HSE06 on r2SCAN geometries gives an O atom (bonded to 2 Ga and 1 Zn; 3.03 Å from the defect) at an O vacancy (charge 0; the missing O was bonded to 1 Ga and 2 Zn; nearest metals Zn at 1.6 Å, Ga at 1.7 Å, Zn at 1.8 Å, Zn at 2.7 Å and Zn at 3.3 Å) in amorphous-phase InGaZnO<sub>4</sub> (remark: such values missed their lab check; a learned potential made the glass) a quadrupole coupling C_Q of ¹⁷O of 4.91 MHz.